{"compound": "In-Ga-Zn oxide (amorphous, 1:1:2 metal atomic ratio)", "system": "O atom (bonded to 2 In and 1 Ga; 3.57 Å from the defect) at an O vacancy (charge +2; the missing O was bonded to 2 In and 2 Zn; nearest metals Zn at 1.8 Å, In at 2.3 Å, In at 2.3 Å, Zn at 2.8 Å and Ga at 3.3 Å)", "method": "HSE06 on r²SCAN geometries", "remark": "such values missed their lab check; a learned potential made the glass", "¹⁷O NMR quadrupolar coupling parameter C_Q [MHz]": -3.46}